First-principles data

crystal, space group, case, functional, remark, result
Sr2HfZrO6, P4/mmm, -, PBE, -, elastic constant C44 77.87 GPa
titanium tantalum aluminum carbide TiTaAlC, P3̄m1, "Hf_Ti defect, 1 in 8", PBEsol, -, density of states within about 0.4 eV of the Fermi level 0.322 states/eV per atom
manganese cobalt sulfide MnCoS₂, R3̄m, -, MACE-MPA-0 (machine-learned potential), -, shear modulus (Hill average) 34.78 GPa; Young's modulus (Hill average) 91.47 GPa; elastic constant C11 128.4 GPa; elastic constant C12 54.48 GPa; elastic constant C13 63.36 GPa; elastic constant C33 122.7 GPa
Be₂Zn₆S₆TeSe, Pm, -, PBE, doubtful: it includes the strain energy of another functional's geometry, energy of mixing from BeZn3S3Se and BeZn3S3Te in the R3m structure 2.410 meV/atom